Simulation summary

## CdTa2O6 (cadmium metatantalate) (space group C2/m, No. 12)
MS-B86bl results
formation energy: -2.32 eV per atom